DFT results

## HfSeTe [P3m1], sheet, 1 layer
PBE+D3(BJ) results
cleavage energy: 0.5 J/m2